Computed values

[harmonic transition-state theory on optB88-vdW//rev-vdW-DF2] the reaction Hf(CH3NCH2)(N(CH3)2)* → Hf(N(CH3)2)* + CH3NCH2* on Si-terminated HfSi(210) (axes b < c < a) (remark: the same calculation in rev-vdW-DF2 missed its lab check on barriers): log10 of the forward rate constant in s⁻¹ (200 °C) = -3.8, log10 of the forward rate constant in s⁻¹ (300 °C) = -0.6, log10 of the forward rate constant in s⁻¹ (400 °C) = 1.6, log10 of the backward rate constant in s⁻¹ (300 °C, per site at unit coverages) = 11.5
[RPBE//rev-vdW-DF2] NbSi2 in P6_422, (10-11) face, outer planes as cut: NbSi/Nb/NbSi/Si at depths of 0.0/0.6/1.2/1.7 Å (remark: not checked against measurements): surface energy (at mid-range chemical potentials) = 2.38 J/m2
[r²SCAN with half a core hole] a-InGaZnO (In:Ga:Zn = 4:2:3), O atom (neighbours Zn at 1.93 Å (which has 4 O), Zn at 2.06 Å (4 O), Zn at 2.07 Å (4 O), In at 2.18 Å (5 O); 2.58 Å from the defect) at an O vacancy (charge +2; the missing O was bonded to 2 In and 2 Zn; nearest metals In at 2.2 Å, Zn at 2.3 Å, Zn at 2.4 Å, In at 2.5 Å and In at 3.4 Å), broadening width 1 eV, energies corrected to reproduce the experimental peak in ZnO (remark: not checked against measurements; a learned potential made the glass): peak cross-section of the O K-edge absorption (1st of 3 peaks) = 1.04 Mb, peak cross-section of the O K-edge absorption (2nd of 3 peaks) = 0.91 Mb, peak cross-section of the O K-edge absorption (3rd of 3 peaks) = 0.85 Mb
[PBE0-D3(BJ)//ωB97X-D3(BJ)] gaseous AgF2, name: silver difluoride: vertical ionization energy = 12.26 eV